Mg4Zr3TiO12 in P-1 was studied in GGA-PBEsol (remark: doubtful: the cell and its end members may not have kept one structure), where its mixing energy relative to MgTiO3 and MgZrO3 in the Pnma structure equals 9.385 meV per atom.

Within HSE, Mg2ZrTiO6 in P21/c (remark: doubtful: the cell and its end members may not have kept one structure) is found to have a mixing energy relative to MgTiO3 and MgZrO3 in the Pnma structure of 13.11 meV per atom.